Relaxed structures from a DFT study of N on O's site near the interface of amorphous HfO2 on amorphous In3GaZn2O8

They can include metastable forms and reference structures, such as a clean host or a free molecule. Learned potentials proposed many of the starting structures, and made any amorphous part.

A periodic cell (Ga20Hf80In60NO319Zn40, charge +1), relaxed in HSE06:
520
Lattice="11 11 0 -11 11 0 0 0 26.6804" pbc="T T T"
O 4.344 5.804 0.322
In 1.711 9.258 0.253
O 4.35 16.782 0.331
In 1.725 20.245 0.267
O -5.95 11.017 0.531
O 5.046 11.046 0.532
O -7.517 8.292 0.731
O 3.469 8.306 0.713
Ga 0.836 15.085 0.742
Ga 0.833 4.078 0.753
O -0.489 5.4 0.916
In -1.364 12.829 0.936
O -0.489 16.4 0.906
In -1.354 1.824 0.956
O 0.404 7.798 1.116
Zn -5.944 12.868 1.115
Zn 5.075 12.903 1.111
O 0.415 18.788 1.119
O -3.966 5.305 1.434
Zn -4.098 7.39 1.42
Zn 6.91 7.419 1.413
O -3.968 16.333 1.419
O -3.583 9.681 1.479
O 7.438 9.676 1.467
O -2.146 7.358 1.565
O -2.135 18.369 1.583
In -1.393 9.402 1.777
In -1.376 20.405 1.792
O 0.619 2.588 1.921
O 1.943 5.08 1.948
O 0.699 10.229 1.89
In 1.907 11.956 1.93
O 0.61 13.603 1.906
O 0.711 21.21 1.905
In -6.145 9.527 1.977
In 4.844 9.54 1.952
In -9.086 11.936 1.955
O 1.947 16.076 1.956
In 3.648 6.549 2.091
In 3.663 17.534 2.107
In -2.095 5.264 2.35
Zn -3.785 11.412 2.336
Zn 7.219 11.417 2.296
In -2.102 16.283 2.331
Ga 0.726 6.465 2.394
O 3.566 13.165 2.439
Zn -5.09 15.137 2.376
Ga 0.739 17.464 2.4
O -1.759 11.418 2.454
O 9.246 11.413 2.489
O -7.426 13.134 2.478
O -4.548 13.294 2.483
O 6.452 13.294 2.518
Zn 5.947 15.142 2.472
O 5.369 7.648 2.739
O -1.817 14.226 2.746
O -1.813 3.202 2.765
O -5.617 7.63 2.762
O 3.109 10.423 2.924
O -7.881 10.41 2.962
Zn 3.031 3.833 3.237
O 2.108 7.364 3.267
Zn 3.019 14.829 3.265
O 2.117 18.357 3.285
O 4.606 5.055 3.41
O 5.766 10.718 3.547
O 4.6 16.049 3.458
O -0.514 5.993 3.649
O -5.244 10.705 3.581
O -0.5 16.96 3.646
In 1.517 9.259 3.67
In 1.53 20.251 3.708
Zn 4.211 11.857 3.848
O -0.759 9.112 3.87
Zn -6.808 11.839 3.926
Zn -3.238 13.496 3.921
O -0.732 20.098 3.894
In 0.024 3.302 3.999
Zn 7.784 13.431 3.969
In 0.005 14.38 3.974
O -3.108 5.623 4.233
O -3.096 16.645 4.227
O 0.709 1.235 4.324
O 0.649 12.306 4.294
In -1.064 11.134 4.482
In 9.945 11.121 4.526
In 5.744 6.611 4.615
In -1.782 7.396 4.643
In -1.784 18.394 4.633
O 1.85 4.001 4.715
In -5.241 6.59 4.663
O 7.267 8.121 4.83
O 1.84 15.021 4.751
O -3.734 8.101 4.879
O -3.005 11.704 4.866
O 8.01 11.675 4.948
In -4.389 9.932 5.341
In 6.616 9.947 5.32
O 3.459 12.303 5.513
O -1.196 3.639 5.618
O -7.45 12.267 5.643
O -3.976 14.136 5.631
O -1.228 14.691 5.611
O 3.799 6.925 5.658
O 1.813 9.344 5.725
O 7.061 14.086 5.676
O 3.829 17.964 5.682
Ga -2.906 4.638 5.835
O -9.161 9.356 5.774
Ga -2.951 15.688 5.843
In 2.561 5.278 6.171
In 1.514 12.061 6.221
In 2.616 16.306 6.182
O -4.686 5.505 6.336
O 4.72 9.7 6.327
In -9.42 11.969 6.275
O -4.693 16.58 6.307
O -1.097 7.876 6.527
Ga 3.308 8.485 6.493
O -6.218 9.707 6.459
O -0.39 11.023 6.503
O 10.63 10.98 6.529
O -1.127 18.827 6.544
Ga -7.655 8.51 6.558
In -3.352 12.452 6.819
Zn -5.539 14.607 6.844
Ga 4.242 11.392 6.925
Zn 5.497 14.591 6.857
Zn 0.274 9.158 6.95
In 7.604 12.42 6.953
Zn 0.252 20.113 6.959
Ga -6.649 11.411 7.114
O -3.5 10.392 7.182
O 7.411 10.358 7.209
O 3.781 4.272 7.448
O -2.182 5.247 7.444
O 5.544 12.573 7.398
O 1.021 16.529 7.441
O 0.994 5.475 7.461
O -5.335 12.62 7.507
In -0.363 14.954 7.549
O 3.821 15.274 7.461
O -2.231 16.218 7.512
In -0.411 3.906 7.64
O 0.862 2.168 7.904
Ga -1.808 6.969 7.914
O 2.706 11.249 7.91
O 0.844 13.228 7.874
Ga -1.895 17.987 7.949
O -8.233 11.214 8.001
O -1.923 2.291 8.057
O -1.975 13.285 8.054
Zn -4.817 17.173 8.098
Zn -4.623 6.023 8.156
O 2.752 8.103 8.214
O 2.773 19.089 8.263
In -0.728 11.576 8.542
In 10.293 11.576 8.559
O -3.422 7.503 8.704
O 7.497 7.54 8.71
O -4.785 15.191 8.683
O 0.39 9.741 8.846
O 6.326 15.069 8.799
O 0.404 20.732 8.85
Zn 1.459 6.689 8.954
In -3.925 9.556 9.034
Zn 1.442 17.693 8.977
In 7.002 9.646 9.092
O -0.567 6.994 9.273
Zn 2.163 12.845 9.284
Zn -8.833 12.879 9.343
O -0.623 18.042 9.295
Zn 5.416 12.335 9.418
In -2.958 14.716 9.446
In 4.228 4.467 9.505
In 2.559 9.734 9.541
In 4.275 15.465 9.504
In -8.541 9.729 9.571
O 5.015 10.401 9.57
O -5.656 10.628 9.576
Zn -5.297 12.551 9.565
In -2.974 3.362 9.73
O 8.991 10.044 9.749
O 7.279 12.281 9.725
O -0.873 15.306 9.669
O -0.957 4.218 9.773
O -5.74 6.386 9.799
O 5.212 6.439 9.819
O -2.045 10.177 9.772
O -6.989 13.444 9.87
O 3.963 13.463 9.867
O 2.624 5.666 10.262
Ga -0.515 8.809 10.274
O 2.635 16.648 10.263
Ga -0.571 19.815 10.272
O -3.618 12.989 10.368
O -0.584 1.182 10.517
O -0.453 12.203 10.468
O 1.293 8.084 10.717
O 2.322 11.429 10.71
O 1.28 19.063 10.742
Ga -1.179 5.897 10.762
O -8.722 11.428 10.762
Ga -1.195 16.963 10.81
In -4.021 6.982 10.993
In 6.992 6.991 10.951
O -2.932 16.213 10.998
O -4.385 8.961 11.107
In 3.776 18.171 11.108
O 1.664 2.96 11.178
O -2.965 5.257 11.166
In 3.774 7.153 11.19
O 6.597 9.016 11.152
In 8.508 11.6 11.246
O 1.672 13.957 11.22
O -1.814 7.68 11.278
O -7.348 9.16 11.328
In -2.401 11.634 11.334
In -0.342 14.141 11.283
O -1.895 18.669 11.351
O 3.555 9.128 11.533
Ga -5.77 10.143 11.466
Ga 5.14 10.113 11.521
In -0.379 3.024 11.558
O -2.479 2.711 11.755
Zn -10.271 11.376 11.877
Zn 0.778 11.416 11.881
In -7.449 12.896 11.902
In 3.522 12.903 11.906
In 2.053 4.76 12.132
O -0.24 9.739 12.097
O -6.931 15.053 12.097
O -0.261 20.688 12.104
O -0.118 5.228 12.159
O 5.352 11.869 12.229
O 4.008 15.025 12.156
In 2.03 15.784 12.158
O -0.095 16.3 12.152
O -5.612 11.864 12.256
O -5.641 6.706 12.53
O 5.46 6.699 12.538
N -1.615 13.18 12.649
In 1.28 8.333 12.79
In 1.235 19.292 12.817
Zn -2.956 4.188 12.91
O -3.097 10.578 12.995
O 7.981 10.708 12.995
O 2.599 6.605 13.149
In -1.938 8.78 13.056
In -1.949 19.822 13.101
O -0.19 1.53 13.162
Ga -5.889 16.012 13.22
O 2.563 17.602 13.189
O -0.517 12.432 13.299
Ga 4.961 16.065 13.285
Zn -2.754 14.509 13.394
O 2.366 11.951 13.457
O -5.863 9.804 13.637
O -8.398 12.009 13.562
O 5.153 9.854 13.682
O -0.336 7.488 13.841
O -4.505 14.989 13.794
O 6.388 15.077 13.807
O -0.372 18.501 13.901
O 1.229 3.935 13.955
O -3.3 7.644 14.034
Zn -5.148 8.026 13.958
Zn 5.846 8.044 13.968
O 1.133 14.902 13.962
O 7.702 7.812 14.185
Hf -4.689 11.35 14.196
Hf 6.332 11.402 14.211
Zn -7.656 10.365 14.33
Zn 3.304 10.387 14.295
O -1.809 4.587 14.416
Hf -0.043 5.576 14.361
Hf -0.043 16.607 14.422
O 2.23 8.747 14.642
O -1.817 15.682 14.565
O 2.204 19.766 14.646
Hf 1.192 2.032 14.688
Zn 9.782 11.76 14.715
Hf 1.118 13.047 14.75
O 4.387 5.276 14.935
O 4.3 16.291 15.013
Zn -1.205 11.563 15.06
O -5.79 12.922 15.116
O 5.171 12.913 15.088
Hf 3.144 6.968 15.297
O 0.544 10.93 15.415
O -10.52 10.965 15.391
O -2.993 11.398 15.427
O 8.067 11.451 15.375
Hf 3.127 18.004 15.351
Zn -2.728 6.709 15.562
Zn -2.716 17.7 15.585
O -0.555 2.451 15.673
O -6.107 7.958 15.67
O 4.883 7.953 15.675
O -0.599 13.411 15.737
O 1.49 5.912 15.8
Hf -5.185 14.886 15.788
Hf 5.811 14.894 15.78
O 1.482 16.911 15.836
O -0.996 5.955 16.243
O -5.218 10.733 16.168
O 5.873 10.767 16.196
O -8.537 13.393 16.233
O 2.417 13.391 16.212
O -7.914 10.728 16.287
O 3.131 10.726 16.257
O -0.974 16.995 16.341
Hf -1.753 3.867 16.438
O -4.06 5.447 16.389
O -3.496 13.809 16.392
O 7.472 13.804 16.383
O -4.042 16.431 16.421
Hf -1.738 14.9 16.538
Hf 1.424 9.693 16.717
Hf -9.653 9.754 16.686
Hf -6.677 12.207 16.844
Hf 4.356 12.195 16.859
O -3.355 7.948 17.046
O 7.631 7.926 17.093
O 2.481 7.83 17.239
Hf -5.193 8.932 17.196
Hf 5.809 8.924 17.196
Hf 7.784 11.914 17.31
O 4.639 14.38 17.337
O 2.482 18.84 17.262
O -0.199 8.296 17.381
Hf -3.235 11.946 17.351
O -6.326 14.402 17.355
O -0.196 19.319 17.409
O 0.134 4.129 17.596
Hf 0.643 6.412 17.631
O -1.523 10.71 17.649
O 0.145 15.108 17.634
O 9.465 10.694 17.674
Hf 0.66 17.449 17.679
Hf 2.007 3.322 17.917
Hf 2.031 14.324 17.926
O -1.761 2.092 18.242
O -2.365 4.671 18.213
Hf -3.92 6.032 18.35
Hf -1.959 8.825 18.332
O -5.069 12.274 18.323
O 5.951 12.274 18.33
O -1.762 13.09 18.281
O -2.373 15.663 18.288
O -5.689 7.396 18.436
O 5.31 7.397 18.444
Hf -3.931 17.037 18.377
Hf -1.965 19.815 18.355
O -6.507 9.897 18.528
O 4.491 9.902 18.518
O -3.779 10.039 18.512
O 7.217 10.025 18.522
O -9.723 10.694 18.482
O 1.308 10.662 18.483
O 2.181 5.192 18.704
O -7.645 12.901 18.684
O 3.363 12.875 18.669
O 2.196 16.184 18.726
O 0.885 2.152 19.13
O 0.912 13.131 19.133
Hf -0.525 0.581 19.237
Hf -0.505 11.572 19.237
O 5.973 15.812 19.311
Hf -0.951 3.693 19.434
Hf -7.376 8.156 19.4
Hf 3.639 8.156 19.424
O -5.027 15.819 19.358
O -0.307 5.898 19.5
O -2.647 7.21 19.49
Hf -5.767 14.003 19.459
Hf 5.246 13.999 19.454
Hf -0.927 14.682 19.483
O -0.301 16.883 19.529
O -2.647 18.196 19.517
O 1.51 18.728 19.747
O 1.528 7.74 19.757
O -0.974 9.51 19.982
Hf -5.115 10.698 20.032
Hf 5.9 10.698 20.031
O -0.988 20.504 20.008
Hf -8.51 11.69 20.096
Hf 2.509 11.681 20.097
O -4.174 13.446 20.51
O 6.83 13.463 20.519
Hf 1.535 5.796 20.635
O -1.174 1.963 20.708
O -2.287 4.523 20.724
O 3.636 6.557 20.663
O -8.288 9.727 20.743
O -6.488 12.041 20.729
O 4.526 12.044 20.723
O -1.148 12.94 20.721
Hf 1.543 16.791 20.651
O 3.63 17.574 20.669
O 2.729 9.726 20.759
O -2.254 15.499 20.783
O -5.936 9.033 20.909
O 5.071 9.031 20.907
O 0.484 4.012 21.034
O -10.368 11.204 21.008
O 0.65 11.191 21.005
O 0.517 14.992 21.046
Hf -1.693 6.36 21.134
Hf 0.714 9.085 21.194
O -6.696 14.692 21.168
O 4.301 14.698 21.151
Hf -1.691 17.356 21.159
Hf 0.707 20.089 21.195
O -3.683 10.637 21.376
O 7.321 10.647 21.384
O -8.702 12.939 21.722
O 2.317 12.925 21.723
O 0.113 6.996 21.876
O 0.118 17.994 21.89
Hf -3.499 3.504 22.005
Hf -3.531 14.496 22.002
Hf 0.315 2.165 22.085
O -2.951 7.616 22.1
Hf 0.341 13.143 22.09
O -2.952 18.625 22.107
Hf 4.395 5.498 22.246
Hf 4.4 16.5 22.237
O -4.584 5.22 22.39
O -4.586 16.225 22.397
O 2.258 5.645 22.537
O 2.266 16.646 22.549
Hf -7.098 9.145 22.603
Hf 3.904 9.156 22.609
Hf -2.79 9.532 22.664
Hf 8.22 9.538 22.667
Hf -6.851 13.152 22.664
Hf 4.169 13.158 22.657
O 1.966 8.574 22.828
O -0.774 9.411 22.79
O 1.965 19.573 22.824
O -0.766 20.413 22.802
O -2.137 5.364 23.075
O -6.795 11.039 23.125
O 4.226 11.049 23.123
O -2.134 16.393 23.102
O -2.092 2.626 23.282
O -6.201 7.381 23.278
O 4.794 7.389 23.278
O -4.812 13.365 23.266
O 6.207 13.372 23.262
O -2.115 13.635 23.278
O 4.047 15.056 23.639
O 0.603 0.691 23.725
O 4.037 4.054 23.651
O 0.611 11.681 23.722
O 0.432 3.262 23.824
Hf -3.727 6.594 23.803
Hf 1.353 6.876 23.823
O 0.428 14.251 23.819
Hf -3.726 17.604 23.81
Hf 1.358 17.879 23.832
O -2.378 10.924 24.236
O -3.713 8.654 24.265
O 7.292 8.663 24.267
O 8.629 10.924 24.252
Hf -1.277 15.216 24.547
Hf -1.276 4.226 24.555
O -7.787 12.827 24.569
O 3.217 12.835 24.559
Hf -0.487 10.258 24.683
Hf -3.458 12.707 24.672
Hf 7.547 12.713 24.677
Hf -0.476 21.26 24.692
O 3.748 9.225 24.849
O -0.059 5.922 24.91
O -7.253 9.207 24.855
O -4.862 11.202 24.942
O 6.149 11.208 24.947
O -0.062 16.921 24.907
O -5.234 5.812 25.003
O 5.76 5.819 24.999
O 2.815 6.323 25.045
O 2.817 17.317 25.055
O 0.587 8.518 25.238
O 0.6 19.516 25.244
Hf 1.177 1.912 25.264
Hf -6.869 11.121 25.27
Hf 4.14 11.137 25.269
Hf 1.18 12.907 25.263
O -2.955 3.518 25.486
O -2.574 6.253 25.48
O -2.957 14.514 25.488
O -2.587 17.274 25.502
Hf 3.852 4.359 25.616
Hf -6.499 7.401 25.596
Hf 4.496 7.414 25.587
Hf 3.857 15.349 25.605
Hf -3.705 9.906 26.082
Hf 7.313 9.908 26.075
O -0.14 0.579 26.198
O -0.4 3.13 26.215
O -1.702 9.163 26.216
O -0.145 11.577 26.187
O -0.399 14.129 26.204
O -1.686 20.163 26.22
O 2.168 3.522 26.282
Zn -4.239 4.69 26.311
O 2.169 14.521 26.275
Zn -4.226 15.709 26.296
Hf -0.97 7.121 26.362
O 5.273 14.194 26.396
Hf -0.962 18.12 26.361
O -8.61 11.301 26.521
O 2.384 11.312 26.505
O -5.742 14.221 26.451
O -4.945 8.307 26.557
O 6.046 8.329 26.551
O -3.04 11.967 26.613
O 7.964 11.973 26.633
